Calculations on P₂O₃ (space group P2₁/m) with HSE06+D3(BJ) yield a calculated band gap of 4.9 eV.

Calculations on PdOsHf₂P₂ (space group P-4m2) with DFT (LDA) yield a cell volume per atom of 17 A^3/atom.

Calculations on CuPd₂Ge (space group Pmmn) (on the lattice of Pd2CuSn) with DFT-r2SCAN yield an average nearest-neighbor distance of 2.715 Å and an average of the 12 shortest interatomic distances from the Ge site of 2.814 Å.

With WC, we obtain for CrScC₂ (space group P4/nmm) a ΔHf of -0.3 eV per atom.

With EAM (force field), we obtain for Pt₂Au₇ (space group P-31m) a compression modulus of 168 GPa.

With r²SCAN+SOC, we obtain for AlTa (space group P4/mmm) a DOS within ~0.2 eV of EF of 0.354 states/eV per atom.

Calculations on C₂₃H₁₁F₅Te₂S₂ (space group P-1) with DFT (LDA) yield a conduction-band effective mass of 2.64 m0.

Calculations on Ti2Rh2GaAl (space group P-6m2) with optPBE-vdW yield a cell volume per atom of 15 A^3/atom.

Calculations on AgSe₂Br₆ (space group P-1) (at 1 GPa) with rev-vdW-DF2 yield a DOS within ~0.2 eV of EF of 0.359 states/eV per atom.

Calculations on 3R-NbS₂ with HSE06+D3(BJ) yield a DOS within ~0.2 eV of EF of 0.662 states/eV per atom and a mean Fermi speed of 3.166 10⁵ m/s.

Calculations on AlBN₂ (space group R3m) with PET-OMAD-S (machine-learned potential) (remark: without LO-TO splitting) yield a highest phonon wavenumber at q = 0 (without LO–TO splitting) of 1022 cm⁻¹.

Calculations on titanite-type CaGe2O5 (space group C2/c) (+2.4% biaxial strain in the (100) plane) with DFT-PBEsol (remark: doubtful) yield a hole effective mass (harmonic mean over directions) of 2.461 m0.